Simulation summary

Compound & System & Method & Remark & Bader charge of the reacting Pt atom at the transition state [e] & Bader charge of the reacting Hf atom at the transition state [e] & Bader charge of the reacting Cl atom at the transition state [e] \\
\hline
bare Pt(111) & reaction HfCl4 → HfCl3* + Cl* at a full inhibitor layer of (dimethylamino)trimethylsilane (bound by SiMe3(NMe2) → SiC5H14N* + ½ H2; 1.8 per nm²), 1.67 nm² cell & r2SCAN+rVV10 & the inhibitors move aside, over an unknown barrier & 0.12 & 2.28 & -0.48 \\